With r2SCAN ΔSCF on r2SCAN+rVV10 geometries, we obtain for a C atom (in C9H17HfN2O3; bonded to H, 2 C and Hf; one of 5 alike) of the adsorbed product of the step O-Hf(C5H5)(NMe2)2* + O3 → O-Hf(C5H5)(NMe2)(NMeCH2-OOOH)* (earlier: HfCp(NMe2)3 binds at O-H and loses NMe2 as HNMe2) on hydroxylated monoclinic HfO2(-111) surface (2.3 terminal OH/nm², 2.3 bridging OH/nm²) (coverage 0.76 × 10¹⁴ cm⁻²) (remark: not checked against measurements; the product may have lower forms) a core-level C 1s binding-energy shift (relative to C bonded to H, 2 C and Hf in gaseous HfCp(NMe2)3) of -0.25 eV. Calculations on a C atom (in C12H14O3Y; bonded to H, O and 2 C) of the adsorbed product of the step O-Y(MeCp)2* + O3 → O-Y(MeCp)(MeCpO3)* (earlier: Y(MeCp)3 binds at O-H and loses MeCp as MeCpH) on OH-terminated α-cristobalite SiO2(101) bearing 4.9 single Si–OH groups per square nanometer (coverage 0.61 × 10¹⁴ cm⁻²) with HSE06 ΔSCF on r2SCAN+rVV10 geometries (remark: not checked against measurements; the product may have lower forms) yield a core-level C 1s binding-energy shift (relative to C bonded to H, 2 C and Y in gaseous Y(MeCp)3, C-C 1.41 Å, C-Y 2.72 Å) of 2.46 eV. Calculations on a C atom (in CH3Al; bonded to 3 H and Al) of the adsorbed product of the step AlMe2* → AlMe* + Me* (earlier: AlMe3 monomer dissociates at its bond to Me) on adsorbate-free W (110) facet (coverage 0.88 × 10¹⁴ cm⁻²) with r2SCAN ΔSCF on r2SCAN+rVV10 geometries (remark: not checked against measurements; the product may have lower forms; a charge-transfer final state, so the main line may lie higher) yield a core-level C 1s binding-energy shift (relative to C bonded to 3 H and Al in gaseous AlMe3, after adding the adsorbate-free surface's work function) of -1.19 eV and a final-state (screening) part of the C 1s shift (relative to C bonded to 3 H and Al in gaseous AlMe3, after adding the adsorbate-free surface's work function) of -2.13 eV. With PBEsol ΔSCF on r2SCAN+rVV10 geometries, we obtain for a C atom (bonded to 3 F and C; one of 2 alike) of intact adsorbed hexafluoroacetylacetone (enol) on hydroxylated monoclinic ZrO2(-111) surface (4.5 bridging OH/nm²) (coverage 0.75 × 10¹⁴ cm⁻²) (remark: not checked against measurements; at best metastable, as a reacted form is lower; a bond of the surface opens) a core-level C 1s binding-energy shift (relative to C bonded to 3 F and C in gaseous Hhfac, a mean over 2 such atoms) of -2.07 eV. Calculations on a C atom (bonded to H and 2 C, and to Ir of the surface; C-C 1.48 to 1.51 Å, C-surface Ir 2.10 Å; one of 2 alike) of intact adsorbed (1,3-cyclohexadiene)(methylcyclopentadienyl)iridium on adsorbate-free Ir (111) facet (coverage 0.98 × 10¹⁴ cm⁻²) with r2SCAN ΔSCF on r2SCAN+rVV10 geometries (remark: not checked against measurements; partly dissociated, with a bond stretched by over 18%) yield a core-level C 1s binding-energy shift (relative to C bonded to H, 2 C and Ir in gaseous Ir(MeCp)(chd), C-C 1.42 to 1.43 Å, C-Ir 2.27 Å, after adding the adsorbate-free surface's work function) of -0.95 eV, an initial-state part of the C 1s shift (relative to C bonded to H, 2 C and Ir in gaseous Ir(MeCp)(chd), C-C 1.42 to 1.43 Å, C-Ir 2.27 Å, after adding the adsorbate-free surface's work function) of 1.37 eV and a final-state (screening) part of the C 1s shift (relative to C bonded to H, 2 C and Ir in gaseous Ir(MeCp)(chd), C-C 1.42 to 1.43 Å, C-Ir 2.27 Å, after adding the adsorbate-free surface's work function) of -2.32 eV. With PBEsol ΔSCF on r2SCAN+rVV10 geometries, we obtain for a C atom (in C2H5O; bonded to 3 H and C) of reacted EtOH (split into C2H5O (on Si) and H (on C)) on 4H-SiC (11-20), clean (coverage 0.93 × 10¹⁴ cm⁻²) (remark: not checked against measurements; other products may be lower) a core-level C 1s binding-energy shift (relative to C bonded to 3 H and C in gaseous EtOH) of -0.91 eV. With r2SCAN ΔSCF on r2SCAN+rVV10 geometries, we obtain for a C atom (bonded to H, N and C; C-N 1.35 Å, C-C 1.37 Å) of intact adsorbed pyridine on AlN(0001), with three F for every four top Al atoms (coverage 1.00 per nm²) (remark: not checked against measurements; the slab has an unscreened polarization field; a bond of the surface opens) a core-level C 1s binding-energy shift (relative to C bonded to H, N and C in gaseous pyridine) of 0.52 eV, an initial-state part of the C 1s shift (relative to C bonded to H, N and C in gaseous pyridine) of 1.95 eV and a final-state (screening) part of the C 1s shift (relative to C bonded to H, N and C in gaseous pyridine) of -1.43 eV. Calculations on a C atom (in C4H10Al; bonded to 3 H and C; one of 2 alike) of reacted AlEt3 (split into C4H10AlF (with F from the slab, on F) and C2H5 (on Si)) on β-Si3N4(0001) surface with 6.0 F and 6.0 NH per nm² (coverage 0.67 × 10¹⁴ cm⁻²) with r2SCAN ΔSCF on r2SCAN+rVV10 geometries (remark: not checked against measurements; other products may be lower) yield a core-level C 1s binding-energy shift (relative to C bonded to 3 H and C in gaseous AlEt3) of -0.53 eV, an initial-state part of the C 1s shift (relative to C bonded to 3 H and C in gaseous AlEt3) of 0.12 eV and a final-state (screening) part of the C 1s shift (relative to C bonded to 3 H and C in gaseous AlEt3) of -0.65 eV. With r2SCAN ΔSCF on r2SCAN+rVV10 geometries, we obtain for a C atom (in a molecule with no bond to the surface; bonded to 3 H and O; 7.3 Å above the adsorbate-free surface's top heavy atom) of intact adsorbed Hf(OMe)4 on H_fcc/Ru(0001) at θ_H = 1 (coverage 0.99 × 10¹⁴ cm⁻²) (remark: not checked against measurements; the hole is probably overscreened in this small cell; a charge-transfer final state, so the main line may lie higher) a core-level C 1s binding-energy shift (relative to C bonded to 3 H and O in gaseous Hf(OMe)4, after adding the adsorbate-free surface's work function) of 0.57 eV and a final-state (screening) part of the C 1s shift (relative to C bonded to 3 H and O in gaseous Hf(OMe)4, after adding the adsorbate-free surface's work function) of -0.43 eV. With PBEsol ΔSCF on r2SCAN+rVV10 geometries, we obtain for a C atom (in C2H6Al; bonded to 3 H and Al; one of 2 alike) of the adsorbed product of the step O-H* + AlMe3 → O-AlMe2* + CH4 on dimer-reconstructed Si0.5Ge0.5(100) bearing OH on Si and H on Ge in all dimers, in an alternating left-right pattern along the row (coverage 0.82 × 10¹⁴ cm⁻²) (remark: not checked against measurements; one random arrangement of the alloy; the product may have lower forms) a core-level C 1s binding-energy shift (relative to C bonded to 3 H and Al in gaseous AlMe3) of -0.89 eV. With HSE06 ΔSCF on r2SCAN+rVV10 geometries, we obtain for a C atom (bonded to H, 2 C and Hf) of intact adsorbed HfCp(NMe2)3 on hydroxylated (0001) surface of wurtzite ZnO with 5.6 bridging OH groups per nm² (coverage 0.92 × 10¹⁴ cm⁻²) (remark: not checked against measurements; the slab has an unscreened polarization field; partly dissociated, with a bond stretched by over 18%; a bond of the surface opens) a core-level C 1s binding-energy shift (relative to C bonded to H, 2 C and Hf in gaseous HfCp(NMe2)3) of -3.75 eV. With HSE06 ΔSCF on r2SCAN+rVV10 geometries, we obtain for a C atom (in C5H16NSi, which has no bond to the surface; bonded to 3 H and N; one of 2 alike) of reacted SiMe3(NMe2) (turned into C5H16NSi (with H from the slab, with no bond to the surface)) on OH/H2O-terminated GaN(0001) (3:1, one adsorbate on each top Ga atom) (coverage 0.95 × 10¹⁴ cm⁻²) (remark: not checked against measurements; the slab has an unscreened polarization field; the surface is metastable, as it has a lower form; other products may be lower) a core-level C 1s binding-energy shift (relative to C bonded to 3 H and N in gaseous SiMe3(NMe2)) of 0.55 eV. With r2SCAN ΔSCF on HSE06 geometries, we obtain for a C atom (bonded to 1 H at 1.09 Å and 3 Si at 1.86 Å; bonded to the added H; 2.2 Å into the 4H-SiC from the interface) at a Si vacancy with added 2 H (charge -2; 2.2 Å into the 4H-SiC from the interface) in a stack of SiO2 on (11-20) 4H-SiC (remark: atoms' shifts narrowly missed their lab check; one small model of the interface) a core-level C 1s binding-energy shift (relative to the mean line inside the 4H-SiC without the defect) of -1.11 eV.